First-principles data

| compound | symmetry | system | theory | calculated VBM–CBM gap [eV] | experimental value |
|---|---|---|---|---|---|
| BiGaO3 | Cm | -1% biaxial strain in the (001) plane | revM06 | 5.12 | - |
| As$_2$B$_5$Bi$_2$Sb | R3m | (0001)-plane biaxial strain: +2%, cell clamped out of plane | B1WC | 1.00 | - |
| LiZnP | F-43m | -1% biaxial strain in the (111) plane | mBJ | 1.98 | unstrained LiZnP (half-Heusler, F-43m): band gap = 2.04 eV |
| MgZrIrIn | F-43m | - | optB88-vdW | 0.64 | - |
| B$_4$TiV | P6/mmm | - | DFT-HSE06 | 0.00 | - |
| zinc-blende OZn | - | +4.5% [001] uniaxial strain, lateral dimensions fixed | mBJ | 2.45 | unstrained OZn (zinc blende, F-43m): band gap = 3.27 eV |
| Sr2ScTaO6 | P4/mmm | on the lattice of Ba2ScTaO6 | DFT-PBEsol | 2.89 | - |
| TaRhP | P-62m | - | DFT-r2SCAN | 0.00 | TaRhP (C37 (Co2Si type), Pnma): band gap = 0 eV (a metal, no gap) |